Calculated properties

ZrTe [I41md] by r2SCAN with spin-orbit coupling => momentum-space distance between the Weyl points closest to the Fermi energy, calculated with r2SCAN 0.00 Å⁻¹